Simulation summary

formula, symmetry, case, theory, computed lowest direct bandgap [eV], observed
wurtzite CdSe, P63mc, -, PBE0@PBE, 2.029, band gap = 1.7 eV (hexagonal)
B1 NaI, -, -1.2% (001) biaxial strain, HSE06@PBE, 4.702, "unstrained NaI (Fm-3m): band gap = 5.9 eV (300 K, Tl-activated scintillator)"